Compound & System & Functional & Remark & Energy change on moving the solute from a substitutional site in bulk MoSi2 to the segregation site [eV] \\
\hline
Si-site P at the symmetric tilt grain boundary with (112) boundary plane and [1-10] tilt axis in C11b MoSi2 & on a Si site at a distance of 2.8 Å from the grain boundary plane, 1 solute atom per 0.82 nm² of boundary & r2SCAN & not checked against measurements & -0.10 \\